Calculated properties

Compound  Space group  System  Theory  Remark  Result
Pt₃RhCo₆  P3m1  -  MACE-MPA-0 (machine-learned potential)  -  GH 94.67 GPa; polycrystalline Young's modulus (Hill) 248.8 GPa; c11 390.4 GPa; c12 169.3 GPa; c13 133.5 GPa; c33 357.8 GPa
KCuGaF₆  C2  -  DFT (r2SCAN)  -  formation energy -2.61 eV atom⁻¹
Sr₂CaSn₃O₉  Pm  -  MACE-MPA-0 (machine-learned potential)  without LO-TO splitting  ω_max(Γ) 691 1/cm
TaNb₂Ni₂Al₇  Cm  uniaxially strained by -3% along [010]  PET-OMat-S (machine-learned potential)  -  strain energy Es 12.30 meV/atom; stress along the uniaxial loading direction (positive for tension) -8.959 GPa
Ru₃GaGe₂  P-6m2  -  DFT (PBEsol)  -  volume per atom 16.4 Å^3/atom
Au₃NbTe₄  P-43m  -  DFT (r2SCAN)  -  volume per atom 30.9 Å^3/atom
Pt3S2Te2Se2  -  sheet, +2% biaxial strain in its plane  PBE0@PBE  -  calculated smallest valence-to-conduction band gap at the same k-point 2.094 eV
Ba₂LaIrO₆  C2/m  under biaxial strain of +1% in the (001) plane, other dimensions fixed  DFT (r2SCAN)  -  electronic DOS in a window of about ±0.2 eV centered on the Fermi energy 0.363 states/eV per atom; electron spin polarization in an energy window around EF -100 %; largest on-site spin moment 1.203 μ_B; strain energy Es 2.347 meV/atom; mean in-plane stress (negative in compression) 2.684 GPa
Zr₂Hf₂PtSe₁₀  P3m1  -  r2SCAN+rVV10  -  volume per atom 24.7 Å^3/atom
TaW₄Ru₄  I4/mmm  -  hybrid DFT (HSE06)  -  electronic DOS in a window of about ±0.2 eV centered on the Fermi energy 0.529 states/eV per atom
PtPdSb₄  P4/mmm  -  PET-OMat-S (machine-learned potential)  without LO-TO splitting  ω_max(Γ) 152 1/cm
CSe₂  P4₂/mnm  2 GPa  vdW-DF3-opt1  -  volume per atom 24.1 Å^3/atom